First-principles data

Calculations on an unsupported (110) film with a thickness of 0.67 nm, made of W [Im3̄m] (3-atomic-layer slab, ordered F adsorption on the top side at a coverage of 7 × 10¹⁴ atoms/cm²) with PBEsol on rescaled r2SCAN geometries yield a DOS at E_F per conductor atom of 0.769 states/(eV atom).